First-principles data

crystal & case & theory & remark & Bader charge of that O [e] \\
\hline
interstitial O in amorphous Ga-Zn oxide (Ga:Zn = 1:1) & charge -1, with O bonded to Ga at 1.83 Å, Ga at 1.94 Å & r²SCAN & a learned potential made the glass; a lower form of another sort isn't counted; the holes would rather be in the valence band & -1.03 \\